First-principles data

InAlO₃ in C2/m was studied in WC (remark: doubtful: it includes the strain energy of another functional's geometry), where its enthalpy of formation equals -2.28 eV per atom.

The (001) surface plane of tetrarooseveltite (bismuth arsenate) (t_film = 11.6 Å) was studied in PBE+D3, where its ionisation energy equals 6.87 eV.

The (311) surface plane of fcc palladium (t_film = 10.5 Å) was studied in optB88-vdW, where its density of states within about 0.2 eV of the Fermi energy equals 2.065 states/eV per atom.

A boron dopant on a nitrogen site (BN) (site 2 of 2) in Hf₄CN₃ in I4/mmm (16.7% B-doped) was studied in revTPSS, where its density of states within about 0.4 eV of the Fermi energy equals 0.226 states/eV per atom.